formula, functional, result
monoclinic TaTe₂ (201̄)/bcc W (100) junction, r²SCAN+rVV10, work of separation 2.28 J/m²; shortest distance across 2.74 Å; contact potential 0.550 eV
rhombohedral MoB₂ (011̄2)/cubic Nb₃Pt (111) junction, r²SCAN+rVV10, work of separation 5.11 J/m²; shortest distance across 2.28 Å; contact potential 0.402 eV
cubic SiGe (110)/orthorhombic ZrGeTe₄ (010) junction, r²SCAN+rVV10, work of separation 0.717 J/m²; shortest distance across 2.65 Å; interface dipole 0.580 eV
cubic MgAg (110)/pyrite-type CuS₂ (110) junction, r²SCAN+rVV10, work of separation 2.26 J/m²; shortest distance across 2.34 Å; contact potential -1.35 eV